When TaSe2 (R3m) is calculated with r2SCAN+rVV10, the E_exf per unit area is 22.1 meV Å⁻², the E_exfoliation is 76 meV per atom and the single-layer ionization energy (IE) is 5.69 eV.
We ran r2SCAN+rVV10 on orthorhombic FNTi (Pmmn, orthorhombic) and found that its E_exf per unit area is 24.5 meV Å⁻², its E_exfoliation is 49 meV per atom, its single-layer ionization energy (IE) is 6.59 eV, its electron affinity of an isolated layer is 5.61 eV and its overall nucleus-to-nucleus thickness of the 2D sheet is 4.27 angstrom.
When rhombohedral Bi2Ca3Te6 (R-3m, rhombohedral) is calculated with r2SCAN+rVV10, the E_exf per unit area is 18.2 meV Å⁻², the E_exfoliation is 28 meV per atom and the single-layer ionization energy (IE) is 5.79 eV.
We ran r2SCAN+rVV10 on monoclinic Br4PbSn (C2/m, monoclinic) and found that its E_exf per unit area is 10.9 meV Å⁻², its E_exfoliation is 60 meV per atom and its interlayer binding energy for an energetically more favourable stacking is 11.1 meV Å⁻².
We ran r2SCAN+rVV10 on PdCr2Te6 (P-31m) and found that its E_exf per unit area is 23.5 meV Å⁻², its E_exfoliation is 105 meV per atom, its exfoliation energy of the unrelaxed monolayer is 35.5 meV Å⁻², its interlayer binding energy for an energetically more favourable stacking is 23.7 meV Å⁻² and its density of states D(EF) of the free-standing layer is 0.27 per eV per atom.
We ran r2SCAN+rVV10 on monoclinic AlSe4Te (P2/m, monoclinic) and found that its E_exf per unit area is 17.5 meV Å⁻², its E_exfoliation is 70 meV per atom, its interlayer binding energy for an energetically more favourable stacking is 18.1 meV Å⁻², its density of states D(EF) of the free-standing layer is 0.29 per eV per atom and its monolayer WF is 5.91 eV.
We ran r2SCAN+rVV10 on tetragonal EuHI (P4/nmm, tetragonal) and found that its E_exf per unit area is 17.2 meV Å⁻², its E_exfoliation is 51 meV per atom and its single-layer ionization energy (IE) is 3.83 eV.
We ran r2SCAN+rVV10 on Sr2CuAl (R3m) and found that its E_exf per unit area is 36.7 meV Å⁻², its E_exfoliation is 154 meV per atom, its density of states D(EF) of the free-standing layer is 0.50 per eV per atom, its monolayer WF is 2.59 eV and its overall nucleus-to-nucleus thickness of the 2D sheet is 3.96 angstrom.
When BaCaPdZn (R3m) is calculated with r2SCAN+rVV10, the E_exf per unit area is 42.4 meV Å⁻², the E_exfoliation is 178 meV per atom, the interlayer binding energy for an energetically more favourable stacking is 43.2 meV Å⁻², the density of states D(EF) of the free-standing layer is 0.76 per eV per atom and the ΔV_vac across the monolayer is 0.13 eV.
We ran r2SCAN+rVV10 on orthorhombic GaTe3Y (Ama2, orthorhombic) and found that its E_exf per unit area is 10.6 meV Å⁻², its E_exfoliation is 32 meV per atom, its interlayer binding energy for an energetically more favourable stacking is 15.0 meV Å⁻² and its single-layer ionization energy (IE) is 5.55 eV.
We ran r2SCAN+U+rVV10 on rhombohedral NiO2 (R-3m, rhombohedral) and found that its E_exf per unit area is 14.6 meV Å⁻², its E_exfoliation is 32 meV per atom, its interlayer binding energy for an energetically more favourable stacking is 22.3 meV Å⁻² and its single-layer ionization energy (IE) is 9.14 eV.
We ran r2SCAN+rVV10 on rhombohedral Sn2Te3 (R-3m, rhombohedral) and found that its E_exf per unit area is 21.3 meV Å⁻², its E_exfoliation is 66 meV per atom, its interlayer binding energy for an energetically more favourable stacking is 22.7 meV Å⁻², its density of states D(EF) of the free-standing layer is 0.51 per eV per atom and its monolayer WF is 4.92 eV.
We ran r2SCAN+rVV10 on CrTeCl (P3m1) and found that its E_exf per unit area is 16.2 meV Å⁻², its E_exfoliation is 64 meV per atom and its ΔV_vac across the monolayer is 0.07 eV.
When monoclinic Nb2NiS4Se2 (C2/m, monoclinic) is calculated with r2SCAN+rVV10, the E_exf per unit area is 20.9 meV Å⁻², the E_exfoliation is 69 meV per atom, the density of states D(EF) of the free-standing layer is 0.22 per eV per atom, the single-layer band overlap is 0.39 eV and the monolayer WF is 5.57 eV.
When tetragonal FSbSe2Sr (P4/nmm, tetragonal) is calculated with r2SCAN+rVV10, the E_exf per unit area is 29.1 meV Å⁻², the E_exfoliation is 49 meV per atom, the single-layer ionization energy (IE) is 4.91 eV and the electron affinity of an isolated layer is 4.80 eV.
We ran r2SCAN+rVV10 on orthorhombic O2Te (Pbca, orthorhombic) and found that its E_exf per unit area is 27.7 meV Å⁻², its E_exfoliation is 69 meV per atom, its single-layer ionization energy (IE) is 6.19 eV and its electron affinity of an isolated layer is 3.13 eV.